Rb6S7Sn2 (P212121); r²SCAN+rVV10; calculated least direct gap 2.62 eV; calculated band gap with spin-orbit coupling 2.62 eV
BaNb10O19Si (P63); HSE; calculated least direct gap 1.21 eV
MgC2O4·2H2O (Fddd); HSE; calculated least direct gap 5.79 eV; calculated band gap with spin-orbit coupling 5.62 eV
B1 zinc oxide; GW (G0W0@r²SCAN); calculated least direct gap 4.24 eV; quasiparticle weight at valence top 0.78; quasiparticle weight at conduction bottom 0.83; calculated least direct gap with spin-orbit coupling 4.22 eV [experiment: ZnO (wurtzite, P63mc): band gap 3.35 eV (300 K, direct)]